Calculated properties

Q: What does LC-ωPBE-D3(BJ)/SMD//B3LYP-D4 give for Si–O bond cleavage in Si(OSiH3)2(OH)-OSiH3 (a cluster model of SiO2) by H3PO4 together with H3O⁺ in aqueous solution (associative route in 1 M pre-associated etchant with 3 extra explicit solvent waters, an alternative to the lowest-lying route located) (remark: this method missed its lab check)?
A: The maximum Gibbs energy rise from the reactants or any minimum to a later transition state at 25 °C is 73.1 kJ mol⁻¹.

Q: What does ωB97M-V/SMD//B3LYP-D4 give for acid hydrolysis of the Si–O bond in the SiO2 cluster model SiF3-OSi(OH)3 by aqueous H3O⁺ (2 additional explicit water molecules, 1 M etchant, associative mechanism) (remark: this method missed its lab check; probably too high, as the hydronium must stay beside the bond)?
A: The maximum Gibbs energy rise from the reactants or any minimum to a later transition state at 25 °C is 70.5 kJ mol⁻¹, the base-10 logarithm of the per-bond Eyring rate in s⁻¹ at 25 °C and an etchant concentration of 1 mol L⁻¹ is 0.4 and the log_10 of the per-bond second-order Eyring rate constant (M⁻¹ s⁻¹) at 25 °C in the dilute limit is 0.4.